Calculated properties

- BaCa2Mg2In2 (R-3m), (11-20) surface, 7.6-Å-thick slab: DFT-r2SCAN DOS within ~0.2 eV of E_F 0.919 states/eV per atom
- Mg4Pt3 (R-3m), (0001) surface, 7.1-Å-thick slab: DFT-r2SCAN (remark: doubtful) DOS within ~0.2 eV of E_F 0.350 states/eV per atom
- LaZn5Ga2 (Immm), (010) surface, 14.1-Å-thick slab: DFT-HSE06 DOS within ~0.2 eV of E_F 0.246 states/eV per atom
- Hf4MnFe3 (P4/mmm): BEEF-vdW DOS within ~0.2 eV of E_F 0.543 states/eV per atom, spin polarization around the Fermi energy -18.68 %, maximum local spin moment 0.243 μ_B